Simulation summary

Calculations on a free-standing (101) film of 8 cation layers cut from non-polar orthorhombic (Pbcn) Hf0.5Zr0.5O2 (indexed on a 4.9 × 5.7 × 5.2 Å cell, Hf and Zr in alternate planes, with 2 H2O taken up on each face per 41 Å² cell) with r²SCAN+rVV10 (remark: not checked against measurements; it may have no barrier to the lower form; sensitive to the arrangement of H; only metastable) yield a mean d(M–O_3c) on the higher-E_vac face of 2.14 Å, a ⟨q_Bader⟩ of O bound to 3 cations at the higher-E_vac surface of -1.32 e, a mean bond distance of OH attached to 1 cation on the side with the higher vacuum level of 1.99 Å, a mean QTAIM charge of OH bonded to 1 cation at the surface with the higher vacuum energy level of -0.66 e, a mean bond distance of OH bridging 2 cations on the side with the higher vacuum level of 2.21 Å and a ⟨q_Bader⟩ for OH coordinated by 2 cations on the higher-E_vac surface of -0.71 e.